DFT results

| formula | symmetry | theory | result |
|---|---|---|---|
| Cu₂MnSnTe₂S₂ | C2, No. 5 | r²SCAN | hole effective mass at 10° from the a axis 0.41 m_e; m_h* along b 0.93 m_e; effective hole mass along a direction tilted 10° from the normal to the a–b plane 4.1 m_e |
| Tl₂TaSCl₅ | I4mm, No. 107 | r2SCAN+rVV10 | heat of formation -1.42 eV atom⁻¹ |